GeScGa3Te7 [P3m1]
functional: rev-vdW-DF2
density of states within about 0.4 eV of the Fermi level: 0.376 states/eV per atom

Hf₃Ti₄N₇ [R3̄m]
functional: DFT-LDA
density of states within about 0.4 eV of the Fermi level: 0.381 states/eV per atom